Calculations on a freestanding (110) thin film (t = 0.84 nm) of RhAl (rhodium aluminide) (space group Pm-3m) (4 atomic layers, 300 K, current along [1-10]) with r²SCAN (remark: not checked against measurements) yield a conductance per unit width in the ballistic limit (Fermi energy shifted by -0.2 eV) of 5.01 G₀/nm, a conductance per unit width in the ballistic limit (Fermi energy shifted by -0.1 eV) of 4.89 G₀/nm, a conductance per unit width in the ballistic limit (Fermi energy shifted by +0.1 eV) of 4.87 G₀/nm and a conductance per unit width in the ballistic limit (Fermi energy shifted by +0.2 eV) of 5.49 G₀/nm.

With PBEsol ΔSCF on r²SCAN geometries, we obtain for the S$_\text{O}$–F$_\text{O}$ center in monoclinic hafnium dioxide (space group P2$_1$/c) (charge +1, on the O site with 3 Hf at 2.04 to 2.14 Å, atom: F with 3 Hf at 2.19 to 2.32 Å, 5 O at 2.47 to 2.71 Å and 1 S at 2.65 Å, part of the defect) (remark: such values missed their lab check, which had only other elements) a F 1s core-level shift with respect to F_O in the +1 charge state of -0.51 eV.

With r²SCAN, we obtain for MoAl5 (space group P6322) (r2SCAN structure) an areal ballistic conductance for transport normal to the (0001) plane of 0.278 ×10¹⁵ S/m², an areal ballistic conductance for transport normal to the (10-10) plane of 0.307 ×10¹⁵ S/m², an areal ballistic conductance for transport normal to the (11-20) plane of 0.312 ×10¹⁵ S/m² and an areal ballistic conductance for transport normal to the (10-11) plane of 0.295 ×10¹⁵ S/m².

Calculations on the Σ3 (111)[1-10] symmetric tilt grain boundary in CsCl-type NiAl with RPBE (remark: not checked against measurements) yield a W$_{sep}$ (work of separation) of 3.02 J m⁻².